First-principles data

compound; space group; theory; result
ordered In0.8Al0.1Ga0.1As; Cm; r2SCAN; calculated Eg^dir 0.315 eV
carbon diselenide (CSe2); Cmce; HSE06; calculated band gap Eg 2.57 eV